Compound	Functional	Remark	Result
amorphous Sb50As20Te30	r2SCAN with HSE06's shift	a learned potential made the glass	RI at 1550 nm 5.773
amorphous Si<sub>0.7</sub>Al<sub>0.3</sub>O<sub>0.411</sub>N<sub>0.959</sub>	r2SCAN meta-GGA	a learned potential made the glass	ε<sub>s</sub> 7.86
amorphous As29Sb11S60	r2SCAN+D3	a learned potential made the glass	ΔE<sub>form</sub> -0.107 eV atom⁻¹
amorphous 52.9HfO<sub>2</sub>·41.3TiO<sub>2</sub>·5.8La<sub>2</sub>O<sub>3</sub>	r2SCAN+rVV10	a learned potential made the glass	density ρ 7.050 g/cm^3; tensile modulus 128 GPa; ⟨CN_cation⟩ 6.22; mean nearest-neighbour bond distance 2.103 Å; per-atom formation energy -3.59 eV atom⁻¹